First-principles data

We ran r²SCAN on a neutral chromium vacancy (site 1 of 2) in Cr4BiSe8 in R-3m, No. 166 (26-site supercell, all Δμ = 0 relative to the elemental phases) and found that its E_f is 1.91 eV.
When a neutral silver vacancy in Pd3AgCu2 in P4/mmm, No. 123 (24-site supercell, all Δμ = 0 relative to the elemental phases) is calculated with MS-B86bl (remark: doubtful: it includes the strain energy of another functional's geometry), the E_f is 1.70 eV.